a-InGaZnO$_{4}$ at a low density of 5.24 g/cm³, O atom (bonded to 3 In and 1 Ga; 3.27 Å from the defect) at interstitial H (charge -1; as a hydroxyl; nearest metals Zn at 2.4 Å, In at 2.7 Å, Zn at 2.8 Å, In at 2.9 Å and In at 2.9 Å) by HSE06 on r2SCAN geometries (remark: such values missed their lab check; a learned potential made the glass; it may ionize in a larger cell; metals trap two of the electrons, and in HSE06 such forms are almost never as stable as charge +1) → C_Q(¹⁷O) 2.58 MHz